DFT results

| Formula | System | Functional | Remark | Harmonic vibrational frequency (intensity-weighted average) [1/cm] |
|---|---|---|---|---|
| (101) surface of α-cristobalite SiO2 with 4.9 Q³ silanols/nm² | band of the umbrella of CH3 bonded to Si (3 modes per cell) at the reacting site after the step O-H* + SiMe3(NMe2) → O-SiMe3* + HNMe2, 1.6 nm² per periodic cell | rev-vdW-DF2 | such values missed their lab check in r2SCAN+rVV10; the product may have lower forms | 1237 |